| compound | system | functional | remark | result |
|---|---|---|---|---|
| amorphous Al2O3 surface with an OH density of 7.2 nm⁻² | reaction [C5H7O2]* + Mo(CO)6 → [C5H7O2]Mo(CO)5* + CO at a full inhibitor layer of acetylacetone (enol) (bound by Hacac + OH* → C5H7O2* + H2O; 3.6 per nm²), 1.11 nm² cell, gas at 10 Pa | transition-state theory on ωB97M-V//r2SCAN+rVV10 | not checked against measurements; one patch of a glass that a learned potential made; the slab has a lower form; with estimated vibrations | log10 of the net rate per site in s⁻¹, ignoring competing reactions (150 °C) -8.9; log10 of the net rate per site in s⁻¹, ignoring competing reactions (250 °C) -7.1; log10 of the net rate per site in s⁻¹, ignoring competing reactions (350 °C) -5.9 |
| amorphous Si3N4 with 4.3 NH2 and 4.3 NH per nm² | reaction RuCpEt(CO)2 → Ru(C5H5)Et(CO)* + CO (RuCpEt(CO)2 = dicarbonyl(cyclopentadienyl)(ethyl)ruthenium) at a full inhibitor layer of acetic acid (bound by AcOH + NH2* → C2H3O2* + NH3; 4.3 per nm²), less one molecule per cell,, 1.16 nm² cell, gas at 10 Pa | transition-state theory on HSE06-D3(BJ)//r2SCAN+rVV10 | not checked against measurements; an unconfirmed saddle; its edge-sharing tetrahedra may be unusually reactive; one patch of a glass that a learned potential made; the separated products may be too high; the slab has a lower form; with estimated vibrations | log10 of the net rate per site in s⁻¹, ignoring competing reactions (150 °C) -20.1; log10 of the net rate per site in s⁻¹, ignoring competing reactions (250 °C) -16.4; log10 of the net rate per site in s⁻¹, ignoring competing reactions (350 °C) -13.8 |
| Si-CH3-terminated amorphous SiO2 (4.1 groups per nm²) | reaction MoCl5 → MoCl4* + Cl* (opening one of the surface's Si-O bonds), 1.45 nm² cell, gas at 10 Pa | transition-state theory on optB88-vdW//r2SCAN+rVV10 | r2SCAN+rVV10 missed its lab check on sticking probabilities; may include the release of crowding strain; one patch of a glass that a learned potential made; the product can fall back, so it assumes a further step that takes 1 s; the slab may have a lower form; with estimated vibrations | log10 of the net rate per site in s⁻¹, ignoring competing reactions (150 °C) -25.7; log10 of the net rate per site in s⁻¹, ignoring competing reactions (250 °C) -23.2; log10 of the net rate per site in s⁻¹, ignoring competing reactions (350 °C) -21.5; log10 of the net rate per site in s⁻¹, ignoring competing reactions (450 °C) -20.2 |
| amorphous HfO2 surface with an OH density of 6.7 nm⁻² | reaction O-[C4H12NSi]* + HfI4 → O-HfI3* + [C4H12NSi]I at a full inhibitor layer of bis(dimethylamino)dimethylsilane (bound by SiMe2(NMe2)2 + H* → SiC4H12N* + C2H7N; 1.7 per nm²), 1.19 nm² cell, gas at 10 Pa | transition-state theory on HSE06-D3(BJ)//r2SCAN+rVV10 | not checked against measurements; an unconfirmed saddle; one patch of a glass that a learned potential made; with estimated vibrations | log10 of the net rate per site in s⁻¹, ignoring competing reactions (150 °C) -13.6; log10 of the net rate per site in s⁻¹, ignoring competing reactions (250 °C) -11.5; log10 of the net rate per site in s⁻¹, ignoring competing reactions (350 °C) -10.1 |
| clean (0001) facet of Ru | reaction [C5H14NSi]* + HfI4 → I* + [C5H14NSi]HfI3* at a full inhibitor layer of (dimethylamino)trimethylsilane (bound by SiMe3(NMe2) → SiC5H14N* + ½ H2; 1.9 per nm²), 1.57 nm² cell, gas at 10 Pa | transition-state theory on optB88-vdW//r2SCAN+rVV10 | not checked against measurements; an unconfirmed saddle; the product can fall back, so it assumes a further step that takes 1 s; with estimated vibrations | log10 of the net rate per site in s⁻¹, ignoring competing reactions (150 °C) -5.3; log10 of the net rate per site in s⁻¹, ignoring competing reactions (250 °C) -7.0; log10 of the net rate per site in s⁻¹, ignoring competing reactions (350 °C) -8.1 |
| bare TiN(100) | reaction RuO4 → RuO3* + O* at a full inhibitor layer of butanal (bound by butanal → C4H7O* + ½ H2; 5.6 per nm²), 1.78 nm² cell, gas at 10 Pa | transition-state theory on r2SCAN+rVV10 | not checked against measurements; a higher saddle may lie on the way; each molecule is taken to wait as the bound ion; from a constrained structure, not a true saddle; its electronic state is in doubt; other bonds change too; the adsorbed precursor is ionized, so this holds only at about one per cell; the inhibitors move aside, over an unknown barrier; the top may be a constrained point on the way into the layer; with estimated vibrations | log10 of the net rate per site in s⁻¹, ignoring competing reactions (150 °C) 2.2; log10 of the net rate per site in s⁻¹, ignoring competing reactions (250 °C) 2.2; log10 of the net rate per site in s⁻¹, ignoring competing reactions (350 °C) 2.0 |
| bare W(110) | reaction Mo(MeCp)(CO)2(NO) → Mo(MeCp)(CO)(NO)* + CO* (Mo(MeCp)(CO)2(NO) = dicarbonyl(methylcyclopentadienyl)(nitrosyl)molybdenum) at a full inhibitor layer of butanethiol (bound by BuSH → C4H9* + S* + ½ H2; 2.7 per nm²), 1.48 nm² cell, gas at 10 Pa | transition-state theory on optB88-vdW//r2SCAN+rVV10 | not checked against measurements; from a constrained structure, not a true saddle; other bonds change too; the inhibitors move aside, over an unknown barrier; the top may be a constrained point on the way into the layer; with estimated vibrations | log10 of the net rate per site in s⁻¹, ignoring competing reactions (150 °C) -6.8; log10 of the net rate per site in s⁻¹, ignoring competing reactions (250 °C) -6.4; log10 of the net rate per site in s⁻¹, ignoring competing reactions (350 °C) -6.1 |